Computed values

1. (010) AsSe2Y3 surface (space group #71): r²SCAN WF 2.68 eV
2. (10-10) CGaHf2 surface (space group #194): r²SCAN WF 3.78 eV
3. YMoC2 (space group Pnma), (001) surface: GGA-PBEsol WF 4.53 eV
4. (211) CoV3 surface (space group #223), spin polarization neglected: r²SCAN WF 4.17 eV
5. (10-12) GaNbZr surface (space group #194): r²SCAN WF 4.01 eV
6. (100) CuLiTe3Zr surface (space group #62): r²SCAN WF 3.82 eV
7. MgFeCo (space group Imma), (001) surface: r²SCAN WF 3.78 eV
8. β-USi2 (space group P6/mmm), (10-10) surface: r²SCAN WF 4.67 eV; vs expt.: USi2 (phase not stated): work function 3 eV (thermionic emission)